First-principles data

HSE06 hybrid DFT predicts that N on O's site in amorphous InGaZnO4 (at an O site originally bonded to Ga at 1.92 Å, Zn at 2.00 Å, Ga at 2.11 Å, In at 2.25 Å) (remark: a learned potential made the glass; not checked against measurements, and a related check on crystals missed; a single hole may be bound too weakly; one site in one model) has an E_CBM - E(0/+) of 0.87 eV, an E_CBM - E(-/0) of 1.16 eV, an E(0/+) - E_VBM of 1.55 eV and an E(-/0) - E_VBM of 1.26 eV.